DFT results

- hexagonal VZr3C2N2 [P-6m2]: PBEsol+DMFT largest persistent d-electron local moment in the paramagnet 0.086 μB, largest instantaneous d-shell magnetic moment 1.732 μB, m*/m_band 1.053
- hexagonal InRh3CaGe [P-6m2]: PBEsol+DMFT largest persistent d-electron local moment in the paramagnet 0.056 μB, largest instantaneous d-shell magnetic moment 1.137 μB, m*/m_band 1.110
- trigonal Ni3IrCo5 [P31m]: PBEsol+DMFT largest persistent d-electron local moment in the paramagnet 0.882 μB, largest instantaneous d-shell magnetic moment 1.661 μB, m*/m_band 2.157
- MAX-phase GaMo2C: PBEsol+DMFT largest persistent d-electron local moment in the paramagnet 0.068 μB, largest instantaneous d-shell magnetic moment 1.746 μB, m*/m_band 1.095
- ZrRuZn2 [P4/mmm]: PBEsol+DMFT largest persistent d-electron local moment in the paramagnet 0.106 μB, largest instantaneous d-shell magnetic moment 1.447 μB, m*/m_band 1.073
- tetragonal AuNi [P4/nmm]: PBEsol+DMFT largest persistent d-electron local moment in the paramagnet 0.383 μB, largest instantaneous d-shell magnetic moment 1.026 μB, m*/m_band 2.564
- tetragonal AlCuFe [P4/nmm]: PBEsol+DMFT largest persistent d-electron local moment in the paramagnet 1.291 μB, largest instantaneous d-shell magnetic moment 2.088 μB, m*/m_band 2.974
- tetragonal Cu5Co [P4/mmm], ε_[001] = +2.25%, uniaxial: PBEsol+DMFT largest persistent d-electron local moment in the paramagnet 1.183 μB, largest instantaneous d-shell magnetic moment 1.683 μB, m*/m_band 3.107
- PdFeOTe [P4/nmm]: PBEsol+DMFT largest persistent d-electron local moment in the paramagnet 3.120 μB, largest instantaneous d-shell magnetic moment 3.262 μB
- tetragonal PdCs2H4 [P4_2/mnm]: PBEsol+DMFT largest persistent d-electron local moment in the paramagnet 0.008 μB, largest instantaneous d-shell magnetic moment 0.658 μB
- tetragonal Cu5Co4 [I4/mmm]: PBEsol+DMFT largest persistent d-electron local moment in the paramagnet 1.106 μB, largest instantaneous d-shell magnetic moment 1.666 μB, m*/m_band 3.100
- tetragonal MnLaGe [P4/nmm]: PBEsol+DMFT largest persistent d-electron local moment in the paramagnet 2.512 μB, largest instantaneous d-shell magnetic moment 2.986 μB
- orthorhombic IrCoW [Imm2]: PBEsol+DMFT largest persistent d-electron local moment in the paramagnet 0.473 μB, largest instantaneous d-shell magnetic moment 1.531 μB, m*/m_band 1.496
- TiCoSi [P4/nmm], at 5 GPa: PBEsol+DMFT largest persistent d-electron local moment in the paramagnet 0.174 μB, largest instantaneous d-shell magnetic moment 1.624 μB, m*/m_band 1.248
- cubic Co4IrSc [F-43m]: PBEsol+DMFT largest persistent d-electron local moment in the paramagnet 0.769 μB, largest instantaneous d-shell magnetic moment 1.597 μB, m*/m_band 2.020
- LaHf2CoIr [Cmcm]: PBEsol+DMFT largest persistent d-electron local moment in the paramagnet 0.081 μB, largest instantaneous d-shell magnetic moment 1.435 μB, m*/m_band 1.054
- MnCo4 [I4/m]: PBEsol+DMFT largest persistent d-electron local moment in the paramagnet 1.514 μB, largest instantaneous d-shell magnetic moment 2.517 μB, m*/m_band 2.094
- orthorhombic V2TaC [Cmcm]: PBEsol+DMFT largest persistent d-electron local moment in the paramagnet 0.051 μB, largest instantaneous d-shell magnetic moment 1.774 μB, m*/m_band 1.165
- NbPt2 [I4/mmm]: PBEsol+DMFT largest persistent d-electron local moment in the paramagnet 0.106 μB, largest instantaneous d-shell magnetic moment 1.685 μB, m*/m_band 1.075
- B2 cobalt monosilicide: PBEsol+DMFT largest persistent d-electron local moment in the paramagnet 0.269 μB, largest instantaneous d-shell magnetic moment 1.315 μB, m*/m_band 1.454
- hexagonal AlNiSc [P6_3/mmc]: PBEsol+DMFT largest persistent d-electron local moment in the paramagnet 0.037 μB, largest instantaneous d-shell magnetic moment 1.018 μB, m*/m_band 1.118
- tetragonal NiRh2Hf [P4/mmm]: PBEsol+DMFT largest persistent d-electron local moment in the paramagnet 0.196 μB, largest instantaneous d-shell magnetic moment 1.213 μB, m*/m_band 1.395
- TiV4W [F-43m]: PBEsol+DMFT largest persistent d-electron local moment in the paramagnet 0.191 μB, largest instantaneous d-shell magnetic moment 1.872 μB, m*/m_band 1.179
- tetragonal Sn3RhLa [I4mm]: PBEsol+DMFT largest persistent d-electron local moment in the paramagnet 0.052 μB, largest instantaneous d-shell magnetic moment 1.124 μB, m*/m_band 1.023
- hexagonal IrMo [P-6m2]: PBEsol+DMFT largest persistent d-electron local moment in the paramagnet 0.110 μB, largest instantaneous d-shell magnetic moment 1.768 μB, m*/m_band 1.070
- D019 InTi3 [P6_3/mmc]: PBEsol+DMFT largest persistent d-electron local moment in the paramagnet 0.240 μB, largest instantaneous d-shell magnetic moment 1.691 μB, m*/m_band 1.300
- rhombohedral ZnNiAuLa [R3m]: PBEsol+DMFT largest persistent d-electron local moment in the paramagnet 0.056 μB, largest instantaneous d-shell magnetic moment 0.952 μB, m*/m_band 1.123
- FeGa [Pm-3m]: PBEsol+DMFT largest persistent d-electron local moment in the paramagnet 0.934 μB, largest instantaneous d-shell magnetic moment 1.938 μB, m*/m_band 2.103
- tetragonal Ga2IrRu [P4/mmm]: PBEsol+DMFT largest persistent d-electron local moment in the paramagnet 0.070 μB, largest instantaneous d-shell magnetic moment 1.417 μB, m*/m_band 1.079
- cubic PdFe4Zr [F-43m]: PBEsol+DMFT largest persistent d-electron local moment in the paramagnet 1.624 μB, largest instantaneous d-shell magnetic moment 2.296 μB, m*/m_band 3.712
- delafossite CoPdO2, ε_[0001] = +1%, uniaxial: PBEsol+DMFT largest persistent d-electron local moment in the paramagnet 0.060 μB, largest instantaneous d-shell magnetic moment 1.034 μB, m*/m_band 1.238
- BaNi2P2 [I4/mmm], at 1.5 GPa: PBEsol+DMFT largest persistent d-electron local moment in the paramagnet 0.058 μB, largest instantaneous d-shell magnetic moment 1.009 μB, m*/m_band 1.180